Simulation summary

Calculations on dissolved Au in ZrC (Fm-3m) (rich limits set by the pure elements or spontaneous vacancies, ignoring other compounds) with PBEsol on r2SCAN geometries (remark: the same calculation in r2SCAN missed its lab check) yield an equilibrium Ea for C-vacancy-assisted diffusion from the ground-state site, Zr-rich of 3.22 eV and an equilibrium Ea for C-vacancy-assisted diffusion from the ground-state site, C-rich of 4.19 eV.